Computed values

1. HgGeF₆ (space group R3̄): DFT (PBEsol) electron effective mass m* 0.54 m_0
2. Zn₂HgS₃ (space group P6₃mc): PET-OMat-S+D3(BJ) (machine-learned potential) bulk elastic modulus 68 GPa